Relaxed structures from a DFT study of Ta on Mg's site in MgZn7Se8 (F-43m)

They can include metastable forms and reference structures, such as a clean host or a free molecule. Learned potentials proposed many of the starting structures, and made any amorphous part.

A periodic cell (Mg3Se32TaZn28, charge +3), relaxed in r2SCAN:
64
Lattice="0 11.4043 0 -11.4043 0 0 0 0 11.4043" pbc="T T T"
Zn -2.939 2.935 0.112
Zn -8.468 8.463 0.113
Se -10 1.403 1.404
Se -4.302 1.425 1.423
Se -1.425 4.3 1.424
Se -9.977 7.101 1.424
Se -7.101 9.977 1.424
Se -1.374 10.03 1.374
Se -7.168 4.234 1.451
Se -4.226 7.176 1.462
Zn -2.944 0.117 2.943
Zn -5.716 2.871 2.868
Zn -0.111 2.935 2.938
Zn -8.531 5.685 2.866
Zn -2.873 5.705 2.872
Zn -11.289 8.46 2.94
Zn -5.698 8.528 2.872
Zn -8.466 11.292 2.936
Se -7.171 1.461 4.227
Se -9.939 4.23 4.228
Se -1.463 7.176 4.226
Se -4.227 9.939 4.226
Se -1.425 1.426 4.299
Se -4.275 4.274 4.274
Se -7.125 7.122 4.276
Se -9.973 9.975 4.296
Zn -11.397 -0.001 5.706
Mg -5.697 0.001 5.697
Zn -8.53 2.87 5.694
Zn -2.869 2.871 5.715
Mg -11.399 5.706 5.696
Zn -5.698 5.697 5.695
Zn -8.529 8.532 5.712
Zn -2.873 8.529 5.697
Se -9.97 1.431 7.102
Se -7.12 4.282 7.118
Se -4.277 7.121 7.123
Se -1.425 9.977 7.101
Se -4.228 1.462 7.171
Se -1.452 4.233 7.168
Se -9.94 7.174 7.171
Se -7.17 9.948 7.17
Zn -8.474 0.104 8.473
Zn -11.298 2.927 8.47
Zn -5.696 2.871 8.529
Zn -8.53 5.705 8.53
Zn -2.868 5.686 8.531
Zn -5.713 8.531 8.529
Zn -0.112 8.463 8.466
Zn -2.937 11.292 8.465
Se -4.228 4.229 9.939
Se -7.173 7.175 9.939
Se -7.104 1.432 9.968
Se -1.406 1.403 10
Se -9.967 4.294 9.967
Se -1.424 7.102 9.975
Se -9.998 9.995 9.998
Se -4.297 9.975 9.972
Zn -8.469 2.929 11.297
Zn -2.938 8.462 11.289
Ta -11.387 0.015 11.386
Zn -11.397 5.689 11.396
Mg -5.695 5.707 11.398
Zn -5.709 11.403 11.395

A periodic cell (Mg3Se32TaZn28, charge +1, atomic moments summing to 1.4 μB), relaxed in r2SCAN:
64
Lattice="0 11.4043 0 -11.4043 0 0 0 0 11.4043" pbc="T T T"
Zn -2.881 2.876 0.035
Zn -8.527 8.523 0.034
Se -4.285 1.428 1.425
Se -1.426 4.283 1.425
Se -9.974 7.117 1.425
Se -7.118 9.975 1.425
Se -1.444 9.96 1.444
Se -9.947 1.457 1.453
Se -7.158 4.242 1.454
Se -4.232 7.168 1.458
Zn -2.878 0.037 2.876
Zn -5.708 2.858 2.86
Zn -0.035 2.876 2.88
Zn -8.542 5.691 2.858
Zn -2.861 5.7 2.859
Zn -11.368 8.525 2.874
Zn -5.698 8.539 2.859
Zn -8.526 11.368 2.877
Se -7.162 1.458 4.238
Se -9.943 4.239 4.239
Se -1.459 7.167 4.232
Se -4.234 9.942 4.233
Se -1.426 1.428 4.283
Se -4.275 4.276 4.274
Se -7.124 7.125 4.274
Se -9.972 9.974 4.28
Zn -8.541 2.858 5.698
Zn -2.861 2.858 5.706
Mg -11.403 5.707 5.696
Zn -5.698 5.701 5.697
Zn -8.542 8.54 5.706
Zn -2.86 8.54 5.697
Zn -11.403 11.398 5.7
Mg -5.696 11.402 5.696
Se -9.973 1.429 7.115
Se -7.12 4.28 7.119
Se -4.275 7.125 7.123
Se -1.426 9.975 7.117
Se -4.237 1.458 7.161
Se -1.455 4.241 7.157
Se -9.942 7.164 7.163
Se -7.16 9.946 7.159
Zn -8.523 0.033 8.522
Zn -11.37 2.878 8.521
Zn -5.699 2.858 8.54
Zn -8.542 5.699 8.54
Zn -2.859 5.692 8.541
Zn -5.707 8.54 8.541
Zn -0.034 8.523 8.527
Zn -2.878 11.368 8.526
Se -1.453 1.457 9.947
Se -4.239 4.239 9.942
Se -7.164 7.164 9.941
Se -9.947 9.95 9.947
Se -7.117 1.43 9.971
Se -9.971 4.282 9.97
Se -1.426 7.117 9.973
Se -4.281 9.974 9.971
Ta -11.395 0.009 11.395
Zn -8.522 2.878 11.369
Zn -11.403 5.694 11.401
Mg -5.696 5.707 11.402
Zn -2.874 8.526 11.367
Zn -5.703 11.398 11.401

A periodic cell (Mg3Se32TaZn28, charge -1), relaxed in r2SCAN:
64
Lattice="0 11.4043 0 -11.4043 0 0 0 0 11.4043" pbc="T T T"
Mg -5.712 5.703 0.001
Ta -0.035 11.399 0.036
Se -4.257 1.438 1.411
Se -9.961 1.451 1.41
Se -1.414 4.291 1.416
Se -9.959 7.136 1.412
Se -7.122 9.999 1.416
Se -7.152 4.245 1.475
Se -4.252 7.156 1.467
Se -1.472 9.93 1.459
Zn -8.548 0.042 2.834
Zn -5.683 2.837 2.845
Zn -11.36 2.87 2.833
Zn -2.836 5.704 2.844
Zn -11.396 8.538 2.847
Zn -5.702 8.581 2.834
Zn -2.854 0.007 2.854
Zn -8.547 5.72 2.85
Se -4.24 9.95 4.248
Se -1.407 1.436 4.254
Se -7.153 1.473 4.256
Se -9.934 4.267 4.256
Se -4.263 4.276 4.266
Se -7.113 7.145 4.265
Se -1.462 7.166 4.251
Se -9.971 9.988 4.258
Zn -11.398 0.006 5.687
Mg -5.708 0 5.705
Zn -2.836 2.838 5.68
Zn -8.55 2.867 5.716
Zn -5.688 5.71 5.686
Mg -0.004 5.705 5.708
Zn -8.554 8.561 5.678
Zn -2.829 8.581 5.712
Se -9.968 1.426 7.12
Se -4.248 1.469 7.142
Se -7.115 4.295 7.118
Se -4.262 7.141 7.109
Se -9.94 7.167 7.143
Se -1.414 10.001 7.129
Se -1.467 4.24 7.151
Se -7.16 9.93 7.152
Zn 0 2.848 8.542
Zn -5.699 2.863 8.544
Zn -8.553 5.71 8.541
Zn -2.843 5.717 8.543
Zn -5.687 8.554 8.542
Zn -2.844 0.036 8.555
Zn -11.363 8.585 8.558
Zn -8.549 11.388 8.555
Se -4.253 4.271 9.932
Se -7.148 7.158 9.931
Se -7.114 1.431 9.965
Se -1.417 1.445 9.969
Se -9.971 4.283 9.963
Se -1.413 7.134 9.959
Se -9.986 10.012 9.994
Se -4.271 9.98 9.966
Zn -5.687 0.009 11.398
Zn -8.539 2.856 11.4
Zn -2.834 2.872 11.364
Zn -11.392 5.713 11.393
Zn -2.859 8.532 11.392
Zn -8.548 8.582 11.363

A periodic cell (Mg3Se32TaZn28, charge -1, atomic moments summing to 1.3 μB), relaxed in r2SCAN with forces of up to 0.11 eV/Å left:
64
Lattice="0 11.4043 0 -11.4043 0 0 0 0 11.4043" pbc="T T T"
Ta -0.241 11.163 0.237
Se -9.989 1.414 1.357
Se -4.272 1.448 1.4
Se -1.411 4.277 1.41
Se -9.954 7.129 1.4
Se -4.262 7.138 1.439
Se -7.123 9.99 1.412
Se -7.172 4.23 1.467
Se -1.656 9.746 1.661
Zn -8.566 0.027 2.812
Zn -11.375 2.837 2.814
Zn -5.686 2.868 2.837
Zn -8.533 5.715 2.838
Zn -2.835 5.706 2.833
Zn -5.693 8.564 2.834
Zn -2.894 0.083 2.895
Zn -11.319 8.507 2.894
Se -7.153 1.459 4.223
Se -9.941 4.248 4.225
Se -1.401 1.449 4.274
Se -4.264 4.286 4.261
Se -7.112 7.134 4.264
Se -1.441 7.137 4.261
Se -9.952 9.998 4.273
Se -4.263 9.96 4.261
Zn -11.386 0.013 5.702
Zn -8.544 2.853 5.68
Zn -2.84 2.871 5.685
Mg -11.402 5.676 5.725
Zn -5.695 5.699 5.694
Zn -8.531 8.559 5.685
Zn -2.836 8.565 5.691
Mg -5.726 11.403 5.725
Se -9.961 1.44 7.112
Se -7.121 4.28 7.12
Se -4.265 7.135 7.111
Se -1.413 9.99 7.122
Se -4.224 1.459 7.151
Se -1.469 4.233 7.17
Se -9.943 7.178 7.154
Se -7.169 9.932 7.169
Zn -8.546 0.022 8.545
Zn -11.38 2.853 8.543
Zn -5.681 2.854 8.544
Zn -8.545 5.72 8.546
Zn -2.84 5.718 8.533
Zn -5.684 8.56 8.532
Zn -2.813 0.028 8.564
Zn -11.375 8.591 8.565
Se -4.226 4.249 9.941
Se -7.154 7.178 9.942
Se -7.113 1.439 9.96
Se -1.358 1.417 9.984
Se -9.961 4.285 9.96
Se -1.401 7.13 9.954
Se -9.986 10.046 9.985
Se -4.271 9.999 9.952
Zn -2.891 8.51 11.322
Zn -5.702 0.012 11.386
Zn -2.814 2.838 11.373
Zn -8.547 2.85 11.379
Zn -11.387 5.695 11.385
Mg -5.728 5.676 11.402
Zn -8.565 8.591 11.374

A periodic cell (Mg3Se32TaZn28, charge -3), relaxed in r2SCAN with forces of up to 0.13 eV/Å left:
64
Lattice="0 11.4043 0 -11.4043 0 0 0 0 11.4043" pbc="T T T"
Zn -2.849 8.581 0.046
Zn -2.086 2.129 0.806
Se -1.384 10.087 1.315
Se -7.266 4.199 1.363
Se -9.971 7.19 1.406
Se -4.279 7.167 1.448
Se -7.118 10.017 1.405
Se -4.356 1.45 1.509
Se -1.369 4.39 1.533
Se -10.122 1.325 1.567
Zn -0.014 8.662 2.748
Zn -8.535 0.026 2.831
Zn -5.775 3.017 2.804
Zn -8.495 5.689 2.753
Zn -5.697 8.588 2.831
Zn -2.822 11.393 2.816
Zn -11.366 2.917 2.944
Zn -2.88 5.759 2.877
Se -7.166 1.518 4.199
Se -7.134 7.16 4.236
Se -1.455 7.261 4.178
Se -9.973 9.998 4.246
Se -4.258 9.98 4.236
Se -1.466 1.469 4.297
Se -4.281 4.32 4.272
Se -9.915 4.351 4.273
Zn -0.026 0.018 5.666
Mg -5.68 0.117 5.687
Zn -8.523 2.917 5.667
Zn -5.708 5.739 5.676
Mg -0.069 5.771 5.691
Zn -8.563 8.571 5.664
Zn -2.88 8.563 5.675
Zn -2.909 2.895 5.815
Se -9.867 1.369 7.003
Se -7.128 4.331 7.108
Se -1.422 4.28 7.129
Se -4.267 7.142 7.104
Se -9.934 7.196 7.128
Se -7.11 9.93 7.076
Se -1.379 9.913 7.054
Se -4.25 1.454 7.187
Zn -5.612 2.929 8.521
Zn -2.885 5.598 8.541
Zn -8.519 5.776 8.528
Zn -5.676 8.56 8.522
Zn -8.5 11.321 8.52
Zn -11.36 8.565 8.59
Zn -10.889 2.407 8.952
Zn -2.034 10.714 9.303
Se -1.834 1.971 9.554
Se -7.12 1.411 9.912
Se -7.17 7.253 9.938
Se -4.278 4.287 9.987
Se -9.905 4.45 9.982
Se -1.46 7.152 9.962
Se -4.305 9.957 9.988
Se -10.02 10.068 10.003
Zn -9.317 2.065 10.814
Ta -0.414 0.618 10.898
Zn -5.68 0.055 11.38
Mg -5.779 5.677 11.393
Zn -0.006 5.745 11.376
Zn -8.597 8.643 11.374

A periodic cell (Mg3Se32TaZn28, charge -2, atomic moments summing to 0.7 μB), relaxed in r2SCAN with forces of up to 0.13 eV/Å left:
64
Lattice="0 11.4043 0 -11.4043 0 0 0 0 11.4043" pbc="T T T"
Mg -5.829 5.749 0.099
Zn -2.836 8.606 0.052
Zn -3.021 3.102 0.211
Se -1.34 10.097 1.326
Se -7.242 4.174 1.405
Se -9.944 7.191 1.437
Se -7.099 10.017 1.423
Se -10.086 1.306 1.535
Se -4.311 1.469 1.48
Se -1.385 4.366 1.484
Se -4.229 7.174 1.475
Zn -2.775 0.029 2.813
Zn -5.756 2.98 2.844
Zn -8.481 5.666 2.792
Zn -11.386 8.65 2.792
Zn -8.523 0.019 2.857
Zn -0.008 2.829 2.888
Zn -2.846 5.743 2.898
Zn -5.673 8.588 2.851
Se -7.14 1.491 4.231
Se -9.95 4.281 4.223
Se -7.094 7.136 4.248
Se -1.412 7.208 4.207
Se -4.207 9.99 4.215
Se -1.458 1.459 4.323
Se -4.235 4.295 4.302
Se -9.936 9.98 4.266
Zn -11.384 0.003 5.665
Mg -5.629 0.096 5.708
Zn -8.547 2.884 5.664
Zn -5.674 5.718 5.693
Mg -0.036 5.689 5.713
Zn -8.522 8.543 5.668
Zn -2.854 8.537 5.662
Zn -2.889 2.865 5.856
Se -9.903 1.386 7.041
Se -1.348 9.883 7.024
Se -7.118 4.306 7.11
Se -9.894 7.139 7.108
Se -4.231 7.118 7.125
Se -7.078 9.91 7.078
Se -4.207 1.426 7.241
Se -1.361 4.195 7.238
Zn -5.671 2.84 8.507
Zn -8.501 5.741 8.55
Zn -11.311 8.527 8.526
Zn -5.66 8.547 8.546
Zn -8.475 11.325 8.486
Zn -2.792 5.658 8.569
Zn -11.122 2.6 8.831
Zn -1.957 10.638 9.287
Se -1.92 1.87 9.815
Se -7.14 1.41 9.93
Se -7.166 7.243 9.948
Se -9.985 10.033 9.95
Se -9.908 4.44 10.008
Se -4.352 4.375 9.978
Se -1.419 7.177 9.979
Se -4.28 9.96 9.987
Zn -9.437 2.019 10.663
Ta -0.301 0.489 10.904
Zn -5.687 0.043 11.376
Zn -11.372 5.781 11.401
Zn -8.583 8.653 11.384

A periodic cell (Mg3Se32TaZn28, charge -2, atomic moments summing to 1.9 μB), relaxed in r2SCAN:
64
Lattice="0 11.4043 0 -11.4043 0 0 0 0 11.4043" pbc="T T T"
Zn -5.695 0.028 0.025
Zn -8.535 8.573 0.002
Zn -2.804 8.615 0.029
Zn -2.95 2.942 0.073
Mg -5.772 5.7 0.089
Se -1.357 10.109 1.317
Se -7.246 4.175 1.391
Se -1.396 4.304 1.436
Se -9.96 7.172 1.44
Se -4.303 1.46 1.471
Se -4.214 7.185 1.453
Se -7.102 9.989 1.455
Se -9.963 1.359 1.668
Zn -2.79 0.024 2.798
Zn -5.758 2.97 2.818
Zn -8.496 5.664 2.788
Zn -0.015 8.653 2.759
Zn -11.395 2.871 2.916
Zn -2.822 5.733 2.861
Zn -5.666 8.559 2.861
Zn -8.494 11.376 2.952
Se -1.422 7.22 4.208
Se -4.187 9.968 4.216
Se -7.11 1.507 4.261
Se -1.458 1.457 4.303
Se -9.944 4.316 4.265
Se -4.258 4.31 4.267
Se -7.11 7.131 4.257
Se -9.983 9.954 4.29
Mg -5.673 0.011 5.659
Zn -0.011 0.013 5.675
Zn -8.531 2.901 5.679
Zn -5.673 5.729 5.697
Mg -0.054 5.72 5.743
Zn -8.556 8.523 5.68
Zn -2.812 8.573 5.696
Zn -2.818 2.955 5.766
Se -9.881 1.366 7.017
Se -4.282 1.494 7.113
Se -7.112 4.322 7.129
Se -4.231 7.144 7.117
Se -7.085 9.888 7.088
Se -1.415 10.002 7.15
Se -1.387 4.216 7.204
Se -9.951 7.197 7.159
Zn -2.78 5.664 8.509
Zn -8.466 11.346 8.485
Zn -2.965 11.361 8.516
Zn -5.687 2.888 8.576
Zn -8.545 5.75 8.571
Zn -5.671 8.526 8.551
Zn -11.363 8.592 8.619
Zn -10.887 2.188 9.1
Se -1.802 1.631 9.791
Se -7.07 1.385 9.932
Se -4.283 4.348 9.962
Se -9.956 4.429 9.966
Se -7.122 7.186 9.953
Se -1.436 7.169 9.984
Se -9.89 9.999 9.98
Se -4.301 9.962 10.002
Zn -9.243 2.123 10.867
Ta -11.402 0.392 11.097
Zn -11.371 5.75 11.386

A periodic cell (Mg3Se32TaZn28, atomic moments summing to 1.9 μB), relaxed in r2SCAN with forces of up to 0.10 eV/Å left:
64
Lattice="0 11.4043 0 -11.4043 0 0 0 0 11.4043" pbc="T T T"
Ta -0.183 11.221 0.182
Se -9.966 1.435 1.369
Se -4.267 1.439 1.406
Se -1.413 4.273 1.412
Se -9.963 7.136 1.406
Se -7.126 9.987 1.413
Se -7.158 4.243 1.462
Se -4.26 7.138 1.458
Se -1.616 9.79 1.617
Zn -8.56 0.023 2.816
Zn -11.377 2.84 2.818
Zn -5.69 2.863 2.841
Zn -8.538 5.71 2.841
Zn -2.843 5.688 2.841
Zn -5.708 8.555 2.841
Zn -2.904 0.051 2.904
Zn -11.352 8.501 2.901
Se -7.154 1.461 4.223
Se -9.942 4.248 4.224
Se -1.407 1.44 4.268
Se -4.271 4.28 4.27
Se -7.118 7.127 4.27
Se -1.458 7.137 4.259
Se -4.265 9.942 4.262
Se -9.959 9.992 4.266
Zn -11.391 0.005 5.704
Mg -5.714 0.006 5.713
Zn -8.546 2.855 5.678
Zn -2.843 2.865 5.69
Mg -11.397 5.69 5.712
Zn -5.705 5.69 5.704
Zn -8.536 8.553 5.69
Zn -2.842 8.555 5.704
Se -9.962 1.439 7.114
Se -7.127 4.274 7.126
Se -4.272 7.128 7.116
Se -1.415 9.987 7.124
Se -4.224 1.461 7.153
Se -1.464 4.245 7.158
Se -9.942 7.177 7.155
Se -7.157 9.936 7.158
Zn -8.538 0.018 8.537
Zn -11.384 2.863 8.537
Zn -5.679 2.856 8.545
Zn -8.544 5.722 8.544
Zn -2.844 5.713 8.538
Zn -5.689 8.554 8.537
Zn -2.817 0.024 8.557
Zn -11.377 8.586 8.559
Se -4.225 4.249 9.941
Se -7.155 7.178 9.942
Se -7.114 1.439 9.962
Se -1.369 1.436 9.964
Se -9.962 4.287 9.961
Se -1.407 7.137 9.962
Se -9.967 10.035 9.965
Se -4.265 9.993 9.959
Zn -5.704 0.004 11.391
Zn -2.818 2.84 11.375
Zn -8.539 2.862 11.382
Zn -11.394 5.694 11.392
Mg -5.713 5.69 11.397
Zn -2.901 8.502 11.353
Zn -8.561 8.586 11.375

A periodic cell (Mg3Se32TaZn28, charge +2, atomic moments summing to 0.7 μB), relaxed in r2SCAN:
64
Lattice="0 11.4043 0 -11.4043 0 0 0 0 11.4043" pbc="T T T"
Zn -2.907 2.893 0.071
Zn -8.508 8.502 0.067
Se -9.95 1.419 1.411
Se -4.299 1.425 1.427
Se -7.163 4.234 1.449
Se -1.425 4.285 1.423
Se -9.979 7.109 1.422
Se -7.109 9.968 1.429
Se -1.434 10.007 1.389
Se -4.225 7.171 1.458
Zn -2.899 0.069 2.893
Zn -5.716 2.862 2.868
Zn -0.077 2.893 2.898
Zn -8.542 5.683 2.857
Zn -2.866 5.698 2.864
Zn -11.33 8.504 2.893
Zn -5.695 8.529 2.868
Zn -8.507 11.33 2.894
Se -7.17 1.45 4.231
Se -9.945 4.222 4.225
Se -1.456 7.175 4.221
Se -4.224 9.94 4.226
Se -1.421 1.418 4.289
Se -4.272 4.269 4.277
Se -7.127 7.117 4.274
Se -9.975 9.972 4.285
Zn -8.543 2.849 5.693
Zn -2.862 2.85 5.713
Mg -11.399 5.704 5.696
Zn -5.702 5.689 5.698
Zn -8.538 8.534 5.708
Zn -2.865 8.532 5.696
Zn -11.401 11.391 5.705
Mg -5.694 11.398 5.694
Se -9.977 1.421 7.114
Se -7.129 4.272 7.117
Se -4.275 7.117 7.121
Se -1.425 9.972 7.114
Se -4.233 1.451 7.169
Se -1.45 4.226 7.169
Se -9.944 7.175 7.176
Se -7.165 9.944 7.163
Zn -8.502 0.058 8.504
Zn -11.336 2.889 8.51
Zn -5.699 2.861 8.533
Zn -8.538 5.698 8.538
Zn -2.862 5.684 8.54
Zn -5.711 8.53 8.534
Zn -0.075 8.502 8.51
Zn -2.901 11.328 8.508
Se -4.234 4.23 9.943
Se -7.171 7.166 9.943
Se -7.107 1.426 9.968
Se -1.461 1.412 9.992
Se -9.973 4.284 9.972
Se -1.424 7.109 9.976
Se -9.952 9.986 9.987
Se -4.295 9.968 9.97
Zn -8.501 2.894 11.334
Zn -2.896 8.505 11.331
Ta -11.389 0.013 11.389
Zn -11.402 5.689 11.4
Mg -5.694 5.707 11.401
Zn -5.707 11.393 11.401

A periodic cell (Mg3Se32TaZn28, atomic moments summing to 1.9 μB), relaxed in r2SCAN with forces of up to 0.18 eV/Å left:
64
Lattice="0 11.4043 0 -11.4043 0 0 0 0 11.4043" pbc="T T T"
Zn -8.587 2.8 0.016
Zn -2.837 2.805 0.021
Mg -5.672 5.643 0.014
Zn -11.398 5.663 0.007
Zn -8.481 8.455 0.041
Zn -2.831 8.54 0.033
Zn -5.687 11.368 0.008
Se -10.034 1.379 1.412
Se -4.276 1.396 1.437
Se -1.427 4.254 1.432
Se -9.975 7.098 1.43
Se -7.123 9.953 1.436
Se -1.419 10.002 1.424
Se -7.174 4.203 1.455
Se -4.234 7.136 1.467
Zn -5.715 2.815 2.85
Zn -0.018 2.808 2.844
Zn -0.021 8.54 2.828
Zn -8.592 11.38 2.835
Zn -8.555 5.664 2.859
Zn -2.856 5.669 2.867
Zn -5.701 8.521 2.864
Zn -2.851 11.374 2.862
Se -7.172 1.416 4.228
Se -9.943 4.196 4.23
Se -1.455 7.139 4.236
Se -4.231 9.902 4.241
Se -1.429 1.398 4.286
Se -4.273 4.233 4.28
Se -7.121 7.088 4.274
Se -9.98 9.939 4.27
Zn -8.546 2.819 5.69
Zn -2.845 2.816 5.723
Mg -0.007 5.645 5.679
Zn -5.693 5.664 5.706
Zn -8.548 8.519 5.695
Zn -2.849 8.52 5.707
Zn -11.402 11.368 5.694
Mg -5.67 11.387 5.673
Se -9.978 1.408 7.116
Se -7.117 4.234 7.124
Se -9.938 7.093 7.124
Se -4.257 7.087 7.129
Se -7.109 9.911 7.117
Se -1.427 9.956 7.13
Se -4.226 1.417 7.177
Se -1.447 4.202 7.178
Zn -8.461 0.042 8.468
Zn -0.04 8.461 8.496
Zn -5.683 2.819 8.557
Zn -0.008 2.799 8.589
Zn -8.547 5.661 8.551
Zn -2.842 5.664 8.568
Zn -5.681 8.519 8.551
Zn -2.833 11.381 8.595
Se -9.724 9.741 9.732
Se -4.221 4.197 9.948
Se -7.114 7.09 9.94
Se -7.111 1.408 9.988
Se -1.406 1.377 10.036
Se -9.974 4.244 9.979
Se -1.422 7.1 9.992
Se -4.265 9.941 9.987
Ta -11.164 11.13 11.169

A periodic cell (Mg7Se64TaZn56, charge +3), relaxed in r2SCAN with forces of up to 0.22 eV/Å left:
128
Lattice="-11.4043 0 11.4043 0 11.4043 11.4043 -11.4043 11.4043 0" pbc="T T T"
Zn -2.955 2.953 0.128
Zn -8.458 8.456 0.125
Zn -5.734 2.876 2.878
Zn -8.53 5.673 2.877
Zn -2.877 5.733 2.877
Zn -5.673 8.529 2.877
Zn -2.957 0.126 2.957
Zn -0.127 2.953 2.955
Zn -11.285 8.454 2.954
Zn -8.455 11.283 2.954
Se -4.278 4.276 4.279
Se -7.127 7.125 4.279
Se -9.98 9.977 4.315
Se -12.829 12.827 4.316
Zn -8.529 2.876 5.673
Zn -2.877 2.876 5.733
Zn -5.703 5.703 5.704
Zn -8.53 8.529 5.733
Zn -2.877 8.529 5.673
Zn -14.251 8.56 5.728
Mg -5.703 11.408 5.704
Zn -8.56 14.251 5.728
Mg -11.399 17.104 5.705
Zn -11.405 11.404 5.764
Se -7.128 4.275 7.129
Se -4.278 7.125 7.128
Se -12.835 9.974 7.142
Se -9.976 12.833 7.142
Se -9.957 7.158 7.16
Se -7.161 9.954 7.162
Se -15.651 12.852 7.16
Se -12.855 15.647 7.162
Zn -8.457 0.125 8.457
Zn -5.673 2.876 8.529
Zn -11.281 2.953 8.454
Zn -8.529 5.733 8.529
Zn -2.877 5.673 8.53
Zn -5.733 8.529 8.53
Zn -0.125 8.456 8.457
Zn -2.954 11.282 8.455
Zn -14.253 5.727 8.561
Zn -17.089 8.561 8.563
Zn -11.396 8.559 8.561
Zn -14.252 11.416 8.563
Zn -8.561 11.395 8.561
Zn -11.417 14.25 8.563
Zn -5.729 14.251 8.56
Zn -8.563 17.087 8.563
Se -9.947 9.944 9.947
Se -9.981 4.313 9.982
Se -12.836 7.139 9.977
Se -7.159 7.157 9.957
Se -15.672 9.974 9.978
Se -4.315 9.978 9.98
Se -18.496 12.828 9.983
Se -7.142 12.834 9.977
Se -12.863 12.86 9.95
Se -15.649 15.647 9.956
Se -9.977 15.669 9.978
Se -12.831 18.494 9.982
Zn -8.453 2.954 11.281
Zn -2.953 8.454 11.284
Zn -11.406 5.763 11.406
Zn -14.253 8.561 11.417
Zn -8.56 8.559 11.396
Zn -17.05 11.405 11.408
Mg -11.405 11.401 11.406
Zn -5.764 11.404 11.405
Zn -14.251 14.249 11.397
Zn -8.563 14.251 11.417
Zn -11.407 17.049 11.407
Mg -17.107 17.104 11.413
Mg -5.704 17.104 11.4
Ta -11.406 22.79 11.41
Se -12.83 4.311 12.831
Se -9.977 7.139 12.837
Se -18.498 9.978 12.834
Se -7.142 9.974 12.836
Se -21.411 12.805 12.803
Se -15.671 12.833 12.837
Se -4.316 12.827 12.83
Se -12.836 15.669 12.836
Se -9.981 18.494 12.833
Se -12.814 21.404 12.813
Se -15.652 7.157 12.855
Se -12.865 9.945 12.865
Se -9.949 12.861 12.864
Se -18.578 15.636 12.881
Se -7.161 15.647 12.856
Se -15.639 18.576 12.878
Zn -8.561 5.728 14.253
Zn -11.417 8.56 14.253
Zn -5.728 8.561 14.251
Zn -14.252 11.395 14.251
Zn -8.563 11.416 14.252
Zn -11.397 14.25 14.251
Zn -17.086 14.251 14.253
Zn -14.251 17.087 14.251
Se -18.578 12.876 15.641
Se -21.336 15.634 15.639
Se -12.878 18.575 15.641
Se -15.639 21.333 15.64
Se -12.854 7.156 15.653
Se -15.65 9.953 15.651
Se -9.977 9.974 15.672
Se -12.837 12.833 15.671
Se -7.159 12.852 15.652
Se -9.956 15.647 15.65
Se -15.685 15.683 15.685
Se -18.533 18.531 15.686
Zn -11.408 11.405 17.049
Zn -8.563 8.561 17.088
Zn -14.253 14.251 17.086
Zn -17.109 17.11 17.109
Mg -11.412 17.103 17.109
Mg -17.108 22.799 17.11
Se -12.832 9.978 18.498
Se -9.982 12.828 18.496
Se -18.533 15.684 18.533
Se -15.686 18.531 18.534
Se -15.639 12.876 18.579
Se -12.88 15.635 18.58
Se -21.34 18.575 18.579
Se -18.579 21.335 18.58
Se -15.638 15.634 21.337
Se -18.578 18.575 21.341
Se -12.8 12.801 21.416
Se -21.401 21.401 21.402
